- monoclinic HfO2 (P21/c), vacancy of Hf next to a vacancy of O, charge -3, spin 1/2, on the O site with 3 Hf at a mean 2.08 Å, about C1 symmetry, nucleus: Hf with 6 O at 2.03 to 2.23 Å, with the most spin: r2SCAN on HSE06 geometries (remark: hardly checked against measurements for such a metal; the orbital term is left out, and may be large; the isotropic part lacks core polarization) ¹⁷⁷Hf isotropic hyperfine parameter a_iso 262 MHz, ¹⁷⁷Hf anisotropic hyperfine parameter b (A∥ = a + 2b) 13.9 MHz